Simulation summary

* single F atom on RuSi (CsCl type) (110) terminated by both Ru and Si, with 3.1 preadsorbed Cl per nm², 0.97 nm² cell: rev-vdW-DF2 shortest bond from adsorbate F to surface Si 1.63 Å